DFT results

## ZrSi3C4 (space group #38)
r2SCAN results
Hill-averaged shear modulus G_H: 92.30 GPa
VRH-averaged elastic modulus E: 238.1 GPa
ν_H: 0.290
polycrystalline longitudinal sound velocity: 8.924 km s⁻¹
S-wave velocity of the polycrystalline material: 4.853 km s⁻¹

## Hf2Pd2GaBi (space group #115)
PBEsol results
Hill-averaged shear modulus G_H: 53.80 GPa
VRH-averaged elastic modulus E: 142.1 GPa
c11: 212.6 GPa
c12: 79.21 GPa
c13: 103.4 GPa

## Hf2Ni2GaBi (space group #115)
PBEsol results
Hill-averaged shear modulus G_H: 76.15 GPa
VRH-averaged elastic modulus E: 192.6 GPa
c11: 239.3 GPa
c12: 89.12 GPa
c13: 80.19 GPa

## AuPO2 (space group Pm)
r2SCAN+D3(BJ) results
Hill-averaged shear modulus G_H: 29.12 GPa
VRH-averaged elastic modulus E: 73.64 GPa
ν_H: 0.264

## Ta3WS6 (space group #146)
PET-OMAD-S (machine-learned potential) results
Hill-averaged shear modulus G_H: 81.49 GPa
VRH-averaged elastic modulus E: 207.1 GPa
c11: 205.4 GPa
c12: 99.17 GPa
c13: 119.3 GPa
c33: 299.0 GPa

## La4CuAg5 (space group #38)
PET-MAD-S 1.6 (machine-learned potential) results
Hill-averaged shear modulus G_H: 15.39 GPa
VRH-averaged elastic modulus E: 42.27 GPa
ν_H: 0.373
polycrystalline longitudinal sound velocity: 3.181 km s⁻¹
S-wave velocity of the polycrystalline material: 1.430 km s⁻¹
Debye temperature derived from elastic moduli: 163.0 K

## FePt2Pd (space group Pmmm)
PET-OMat-S (machine-learned potential) results
Hill-averaged shear modulus G_H: 92.11 GPa
VRH-averaged elastic modulus E: 195.4 GPa
ν_H: 0.061
polycrystalline longitudinal sound velocity: 3.495 km s⁻¹
S-wave velocity of the polycrystalline material: 2.390 km s⁻¹
Debye temperature derived from elastic moduli: 320.0 K

## VMnCoGe (space group #99)
MACE-MPA-0 (machine-learned potential) results
Hill-averaged shear modulus G_H: 67.58 GPa
VRH-averaged elastic modulus E: 178.4 GPa
c11: 209.3 GPa
c12: 152.8 GPa
c13: 122.9 GPa
c33: 273.2 GPa